Computed values

When an In atom (bonded to 5 O at 2.04 to 2.43 Å; 3.5 Å from the defect's centre; 0.5 Å into the amorphous InGaZnO4 from the interface) at an O vacancy with added S (charge +6; 0.9 Å into the amorphous InGaZnO4 from the interface) in a stack of amorphous InGaZnO4 with an amorphous Al2O3 overlayer is calculated with PBEsol ΔSCF on HSE06 geometries (remark: atoms' shifts narrowly missed their lab check; one small model of the interface; includes a wider rearrangement of the stack; an unsure alignment; atoms move off their sites; a final state kept from drawing electrons into an empty level), the In 3d XPS peak shift toward higher binding energy from the average position inside the amorphous InGaZnO4 before the defect is introduced is 1.20 eV, the ΔE_init(In 3d) relative to the mean binding energy inside defect-free a-InGaZnO4 is 1.15 eV and the final-state relaxation component of the indium 3d photoemission shift from the average line inside the amorphous InGaZnO4 before the defect is introduced is 0.05 eV.

We ran r²SCAN ΔSCF on an In atom (neighbours O at 2.06, 2.13, 2.14, 2.20 and 2.24 Å; nearest metal Ga at 3.05 Å; 2.21 Å from the defect) at an O vacancy (charge +2; the missing O was bonded to 1 In and 2 Ga; nearest metals Ga at 2.1 Å, In at 2.2 Å, Ga at 2.6 Å, Ga at 2.8 Å and In at 3.6 Å) in amorphous In-Ga oxide (In:Ga = 2:1) (remark: not checked against measurements; a learned potential made the glass; includes a lasting rearrangement of the glass; without the cell's charged background, about 0.2 eV higher per unit of positive charge) and found that its ΔBE(In 3d) relative to the In mean in the defect-free film is 0.52 eV.

When an In atom (with a share of the trapped electrons; neighbours O at 2.17, 2.21, 2.28, 2.29 and 2.33 Å; nearest metal In at 2.84 Å; 3.04 Å from the defect) at interstitial H (charge -1; as a hydroxyl; nearest metals Zn at 2.5 Å, In at 2.7 Å, In at 2.8 Å, In at 3.0 Å and Zn at 3.1 Å) in amorphous indium gallium zinc oxide with an atomic ratio of In:Ga:Zn = 2:1:2 is calculated with LAK ΔSCF on r²SCAN geometries (remark: not checked against measurements; a learned potential made the glass; metals trap two of the electrons, and in HSE06 such forms are almost never as stable as charge +1; includes a lasting rearrangement of the glass; without the cell's charged background, about 0.2 eV higher per unit of positive charge), the ΔBE(In 3d) relative to the In mean in the defect-free film is 0.04 eV.

We ran r²SCAN ΔSCF on an In atom (with a share of the trapped electrons; neighbours O at 2.15, 2.21, 2.28 and 2.58 Å; nearest metal In at 2.79 Å; 4.69 Å from the defect) at interstitial H (charge -1; as a hydroxyl; nearest metals Ga at 2.4 Å, In at 2.8 Å, In at 3.0 Å, In at 3.2 Å and Ga at 3.2 Å) in amorphous In-Ga-Zn oxide (In:Ga:Zn = 3:2:1) (remark: not checked against measurements; a learned potential made the glass; it may ionize in a larger cell; metals trap two of the electrons, and in HSE06 such forms are almost never as stable as charge +1; includes a lasting rearrangement of the glass; without the cell's charged background, about 0.2 eV higher per unit of positive charge) and found that its ΔBE(In 3d) relative to the In mean in the defect-free film is -0.07 eV.

We ran LAK ΔSCF on r²SCAN geometries on an In atom (with a share of the trapped electrons; neighbours O at 2.10, 2.14 and 2.41 Å; nearest metal Zn at 2.80 Å; 1.52 Å from the defect) at an O vacancy (charge 0; the missing O was bonded to 3 In and 2 Zn; nearest metals In at 1.5 Å, In at 2.3 Å, In at 2.4 Å, Zn at 2.4 Å and Zn at 2.5 Å) in amorphous indium gallium zinc oxide with an atomic ratio of In:Ga:Zn = 4:1:1 (remark: not checked against measurements; a learned potential made the glass) and found that its ΔBE(In 3d) relative to the In mean in the defect-free film is 0.11 eV.

We ran HSE06 ΔSCF on r²SCAN geometries on an In atom (with a share of the trapped electrons; neighbours O at 2.08, 2.15, 2.37 and 2.37 Å; nearest metal In at 2.86 Å; 4.79 Å from the defect) at interstitial H (charge -1; as a hydroxyl; nearest metals Ga at 2.5 Å, Ga at 2.5 Å, Ga at 2.5 Å, Ga at 2.6 Å and In at 2.8 Å) in a-In-Ga-O (cation ratio In:Ga = 1:2) (remark: not checked against measurements; a learned potential made the glass; metals trap two of the electrons, and in HSE06 such forms are almost never as stable as charge +1; includes a lasting rearrangement of the glass; without the cell's charged background, about 0.2 eV higher per unit of positive charge) and found that its ΔBE(In 3d) relative to the In mean in the defect-free film is -0.44 eV.

When a complex of an indium-on-hafnium substitution and a tantalum-on-hafnium substitution in monoclinic HfO2 (charge 0, atom: In with 7 O at 2.10 to 2.38 Å, part of the defect) is calculated with r²SCAN ΔSCF (remark: such values missed their lab check, which had only other elements), the In 3d binding energy minus that of indium substituting for hafnium in charge state -1 is 0.27 eV, the In 3d initial-state CLS vs. In_Hf (q = -1) is 0.27 eV and the core-hole screening contribution to the In 3d binding-energy shift with respect to substitutional In_Hf with charge -1 is 0.00 eV.

When a complex of a phosphorus-on-indium antisite defect and a phosphorus-on-indium antisite defect in InP (indium phosphide) (charge +2, atom: In with 4 P at 2.53 to 2.65 Å, 4.1 Å from the defect) is calculated with r²SCAN ΔSCF (remark: such values missed their lab check, which had only other elements; one k-point can split like atoms by about 0.3 eV), the In 3d core-level shift (CLS) referenced to the ideal bulk crystal is 0.71 eV, the In 3d initial-state CLS vs. defect-free bulk is 0.73 eV and the core-hole screening component of the indium 3d XPS chemical shift vs. the defect-free crystal is -0.02 eV.

When an In atom (neighbours O at 2.13, 2.15, 2.21, 2.22 and 2.28 Å; H at 1.93 Å; nearest metal Zn at 3.13 Å; 1.92 Å from the defect) at an O vacancy holding one H (charge +1; as H on metal; the missing O was bonded to 3 In; nearest metals In at 1.9 Å, In at 2.3 Å, In at 2.6 Å, Zn at 3.3 Å and Zn at 3.3 Å) in amorphous In-Zn oxide (In:Zn = 1:1) is calculated with LAK ΔSCF on r²SCAN geometries (remark: not checked against measurements; a learned potential made the glass; includes a lasting rearrangement of the glass; without the cell's charged background, about 0.2 eV higher per unit of positive charge), the ΔBE(In 3d) relative to the In mean in the defect-free film is -0.12 eV.

We ran LAK ΔSCF on r²SCAN geometries on an In atom (neighbours O at 2.05, 2.05, 2.14, 2.27 and 2.50 Å; nearest metal Ga at 3.12 Å; 2.28 Å from the defect) at an O vacancy (charge +2; the missing O was bonded to 2 In, 1 Ga and 1 Zn; nearest metals In at 2.3 Å, In at 2.6 Å, Zn at 2.7 Å, Ga at 2.7 Å and In at 3.4 Å) in amorphous indium gallium zinc oxide with an atomic ratio of In:Ga:Zn = 2:3:1 (remark: not checked against measurements; a learned potential made the glass; without the cell's charged background, about 0.2 eV higher per unit of positive charge) and found that its ΔBE(In 3d) relative to the In mean in the defect-free film is 0.96 eV.

We ran HSE06 ΔSCF on r²SCAN geometries on an In atom (neighbours O at 2.01, 2.12, 2.13, 2.23 and 2.27 Å; nearest metal Ga at 3.37 Å; 2.29 Å from the defect) at an O vacancy (charge +2; the missing O was bonded to 3 In and 1 Ga; nearest metals In at 2.1 Å, Ga at 2.2 Å, In at 2.3 Å, In at 2.6 Å and Ga at 3.4 Å) in a-In-Ga-O (cation ratio In:Ga = 1:1) (remark: not checked against measurements; a learned potential made the glass; without the cell's charged background, about 0.2 eV higher per unit of positive charge) and found that its ΔBE(In 3d) relative to the In mean in the defect-free film is 0.34 eV.

When an In atom (with a share of the trapped electrons; neighbours O at 2.14, 2.27, 2.34 and 2.42 Å; nearest metal Zn at 2.84 Å; 1.57 Å from the defect) at an O vacancy with one H 2.5 Å away (charge -1; as H on metal; the missing O was bonded to 2 In and 2 Zn; the metals nearest to the vacant site are In at 1.6 Å, In at 1.9 Å, In at 2.5 Å, Zn at 2.5 Å and Zn at 2.8 Å) in amorphous indium gallium zinc oxide with an atomic ratio of In:Ga:Zn = 5:1:6 is calculated with LAK ΔSCF on r²SCAN geometries (remark: not checked against measurements; a learned potential made the glass; it may ionize in a larger cell; metals trap two of the electrons, and in HSE06 such forms are almost never as stable as charge +1; includes a lasting rearrangement of the glass; without the cell's charged background, about 0.2 eV higher per unit of positive charge), the ΔBE(In 3d) relative to the In mean in the defect-free film is -0.02 eV.

When an In atom (neighbours O at 2.05, 2.07 and 2.10 Å; H at 1.75 Å; nearest metal In at 3.40 Å; 1.75 Å from the defect) at interstitial H (charge -1; as H on metal; nearest metals In at 1.7 Å, In at 2.2 Å, In at 2.6 Å, In at 2.8 Å and In at 2.9 Å) in amorphous In2O3 is calculated with LAK ΔSCF on r²SCAN geometries (remark: not checked against measurements; a learned potential made the glass; usually not the lowest form at this charge; without the cell's charged background, about 0.2 eV higher per unit of positive charge), the ΔBE(In 3d) relative to the In mean in the defect-free film is 0.07 eV.

We ran LAK ΔSCF on r²SCAN geometries on a metal with a share of the trapped electrons at interstitial H (charge -1; with two electrons trapped on metals) in a-In-Ga-O (cation ratio In:Ga = 1:5) (remark: not checked against measurements; a learned potential made the glass; without the cell's charged background, about 0.2 eV higher per unit of positive charge; some sites may ionize in a larger cell; most sites include a lasting rearrangement of the glass; most sites are probably less stable than at charge +1) and found that its mean In 3d core-level binding-energy shift over 23 In sites (relative to the In mean in the defect-free film) is -0.45 eV, its minimum In 3d core-level binding-energy shift over 23 In sites (relative to the In mean in the defect-free film) is -0.89 eV, its maximum ΔEB(In 3d) over 23 In-occupied sites, referenced to the mean for In in the defect-free film is -0.08 eV, its In 3d ⟨ΔEb⟩ over the 3 sites with bonds to 3 O (zero at the mean In binding energy of the film without defects) is -0.48 eV, its In 3d ⟨ΔEb⟩ over the 16 sites with bonds to 4 O (zero at the mean In binding energy of the film without defects) is -0.47 eV and its In 3d ⟨ΔEb⟩ over the 4 sites with bonds to 5 O (zero at the mean In binding energy of the film without defects) is -0.34 eV.

We ran HSE06 ΔSCF on r²SCAN geometries on an In atom (with a share of the trapped electrons; neighbours O at 2.18, 2.19, 2.28, 2.31 and 2.52 Å; nearest metal In at 2.91 Å; 1.89 Å from the defect) at an O vacancy with one H 2.5 Å away (charge -1; as H on metal; the missing O was bonded to 2 In, 1 Ga and 1 Zn; the metals nearest to the vacant site are In at 1.8 Å, In at 1.9 Å, In at 2.7 Å, In at 3.3 Å and Ga at 3.6 Å) in amorphous indium gallium zinc oxide with an atomic ratio of In:Ga:Zn = 5:1:3 (remark: not checked against measurements; a learned potential made the glass; it may ionize in a larger cell; metals trap two of the electrons, and in HSE06 such forms are almost never as stable as charge +1; without the cell's charged background, about 0.2 eV higher per unit of positive charge) and found that its ΔBE(In 3d) relative to the In mean in the defect-free film is -0.44 eV.

We ran r²SCAN ΔSCF on a metal with a share of the trapped electrons at interstitial H (charge -1; with two electrons trapped on metals) in amorphous indium gallium zinc oxide with an atomic ratio of In:Ga:Zn = 1:4:1 (remark: not checked against measurements; a learned potential made the glass; without the cell's charged background, about 0.2 eV higher per unit of positive charge; some sites may ionize in a larger cell; some sites aren't minima in HSE06; most sites include a lasting rearrangement of the glass; most sites are probably less stable than at charge +1) and found that its mean In 3d core-level binding-energy shift over 33 In sites (relative to the In mean in the defect-free film) is -0.51 eV, its minimum In 3d core-level binding-energy shift over 33 In sites (relative to the In mean in the defect-free film) is -0.88 eV, its maximum ΔEB(In 3d) over 33 In-occupied sites, referenced to the mean for In in the defect-free film is -0.06 eV, its In 3d ⟨ΔEb⟩ over the 9 sites with bonds to 3 O (zero at the mean In binding energy of the film without defects) is -0.45 eV, its In 3d ⟨ΔEb⟩ over the 16 sites with bonds to 4 O (zero at the mean In binding energy of the film without defects) is -0.53 eV and its In 3d ⟨ΔEb⟩ over the 8 sites with bonds to 5 O (zero at the mean In binding energy of the film without defects) is -0.52 eV.

We ran r²SCAN ΔSCF on an In atom (neighbours O at 2.05, 2.13, 2.15, 2.28 and 2.29 Å; H at 1.92 Å; nearest metal In at 3.19 Å; 1.92 Å from the defect) at interstitial H (charge -1; as H on metal; nearest metals In at 1.9 Å, In at 2.1 Å, Ga at 2.3 Å, Ga at 2.6 Å and In at 2.8 Å) in amorphous In-Ga-Zn oxide (In:Ga:Zn = 10:1:1) (remark: not checked against measurements; a learned potential made the glass; usually not the lowest form at this charge; without the cell's charged background, about 0.2 eV higher per unit of positive charge) and found that its ΔBE(In 3d) relative to the In mean in the defect-free film is -0.40 eV.

We ran HSE06 ΔSCF on an In atom (bonded to 7 O at 2.14 to 2.50 Å; 3.0 Å from the defect's centre; 1.7 Å into the amorphous InGa3Zn2O8 from the interface) at a Ga vacancy with added 3 H (charge 0; 2.5 Å into the amorphous InGa3Zn2O8 from the interface) in a stack of amorphous HfO2 on amorphous InGa3Zn2O8 (remark: atoms' shifts narrowly missed their lab check; one small model of the interface) and found that its In 3d CLS vs. the same atom with the defect absent is 0.09 eV.

When an In atom (neighbours O at 2.10, 2.14, 2.15 and 2.20 Å; H at 1.84 Å; nearest metal Zn at 3.00 Å; 1.84 Å from the defect) at interstitial H (charge -1; as H on metal; nearest metals In at 1.8 Å, Ga at 1.9 Å, Zn at 2.5 Å, Zn at 3.2 Å and In at 3.3 Å) in amorphous indium gallium zinc oxide with an atomic ratio of In:Ga:Zn = 2:1:3 is calculated with LAK ΔSCF on r²SCAN geometries (remark: not checked against measurements; a learned potential made the glass; usually not the lowest form at this charge; includes a lasting rearrangement of the glass; without the cell's charged background, about 0.2 eV higher per unit of positive charge), the ΔBE(In 3d) relative to the In mean in the defect-free film is 0.00 eV.

When an In atom (neighbours O at 2.10, 2.16, 2.16, 2.21, 2.22 and 2.35 Å; nearest metal In at 2.95 Å; 2.31 Å from the defect) at an O vacancy (charge +2; the missing O was bonded to 4 In; nearest metals In at 2.3 Å, In at 2.7 Å, In at 2.7 Å, In at 2.9 Å and In at 3.5 Å) in a-In-Zn-O (cation ratio In:Zn = 5:1) is calculated with HSE06 ΔSCF on r²SCAN geometries (remark: not checked against measurements; a learned potential made the glass; includes a lasting rearrangement of the glass; without the cell's charged background, about 0.2 eV higher per unit of positive charge), the ΔBE(In 3d) relative to the In mean in the defect-free film is 0.05 eV.

We ran r²SCAN ΔSCF on an In atom (with a share of the trapped electrons; neighbours O at 2.15, 2.24, 2.29 and 2.29 Å; nearest metal In at 2.88 Å; 2.81 Å from the defect) at interstitial H (charge -1; as a hydroxyl; nearest metals In at 2.5 Å, Ga at 2.7 Å, In at 2.8 Å, In at 2.8 Å and In at 3.1 Å) in amorphous In-Ga oxide (In:Ga = 3:1) (remark: not checked against measurements; a learned potential made the glass; metals trap two of the electrons, and in HSE06 such forms are almost never as stable as charge +1; without the cell's charged background, about 0.2 eV higher per unit of positive charge) and found that its ΔBE(In 3d) relative to the In mean in the defect-free film is -0.45 eV.

We ran r²SCAN ΔSCF on an In atom (with a share of the trapped electrons; neighbours O at 2.14, 2.15, 2.16 and 2.25 Å; nearest metal Zn at 2.55 Å; 2.93 Å from the defect) at interstitial H (charge -1; as a hydroxyl; nearest metals Ga at 2.5 Å, In at 2.7 Å, Ga at 2.7 Å, In at 2.9 Å and Ga at 3.1 Å) in amorphous indium gallium zinc oxide with an atomic ratio of In:Ga:Zn = 3:1:1 (remark: not checked against measurements; a learned potential made the glass; it may ionize in a larger cell; metals trap two of the electrons, and in HSE06 such forms are almost never as stable as charge +1; includes a lasting rearrangement of the glass; without the cell's charged background, about 0.2 eV higher per unit of positive charge) and found that its ΔBE(In 3d) relative to the In mean in the defect-free film is -0.48 eV.

When an In atom (neighbours O at 2.06, 2.09, 2.20 and 2.28 Å; H at 1.78 Å; nearest metal Ga at 3.04 Å; 1.78 Å from the defect) at an O vacancy with one H 3.9 Å away (charge -1; as H on metal; the missing O was bonded to 1 In and 2 Ga; the metals nearest to the vacant site are In at 1.4 Å, Ga at 1.7 Å, Zn at 2.2 Å, Ga at 2.8 Å and Zn at 3.6 Å) in amorphous indium gallium zinc oxide with an atomic ratio of In:Ga:Zn = 1:2:1 is calculated with LAK ΔSCF on r²SCAN geometries (remark: not checked against measurements; a learned potential made the glass; metals trap two of the electrons, and in HSE06 such forms are almost never as stable as charge +1; without the cell's charged background, about 0.2 eV higher per unit of positive charge), the ΔBE(In 3d) relative to the In mean in the defect-free film is 0.01 eV.

We ran r²SCAN ΔSCF on an In atom (neighbours O at 2.09, 2.17, 2.17, 2.20 and 2.22 Å; nearest metal Zn at 2.93 Å) in a-In-Zn-O (cation ratio In:Zn = 1:2) (melt-quench model no. 7, without defects) (remark: not checked against measurements; a learned potential made the glass) and found that its ΔBE(In 3d) relative to the In mean in the defect-free film is 0.40 eV.